Calculated properties

compound	space group	case	method	remark	isotropic ²⁷Al hyperfine coupling a [MHz]	axial ²⁷Al hyperfine coupling b (A∥ = a + 2b) [MHz]
wurtzite AlN	P63mc	oxygen-germanium pair (O_N–Ge_Al), charge +1, spin 1/2, about Cs symmetry, nucleus: Al with 1 O at 1.84 Å and 3 N at 1.86 to 1.89 Å, 3.3 Å from the atom with the most spin	HSE	this charge is never the stable one; the isotropic part lacks core polarization	-4.54	0.59